Computed values

monoclinic HfO2 [P21/c, No. 14], As incorporated on the O sublattice, O site, CN = 3 (Hf), d_avg = 2.08 Å, M = 1 μB (q = +2), 0 μB (q = +1), metastable at q = +1 / r2SCAN meta-GGA (remark: it has rearranged away from the named sites; one charge is never the lowest (negative U); the host also self-traps holes; such barriers missed their lab check, and real ones can be far lower) / height of the crossing point above the initial-state minimum in the configuration coordinate diagram, hole capture at q = +1: 0.43 eV / Marcus hole-capture barrier, q = +1: 0.37 eV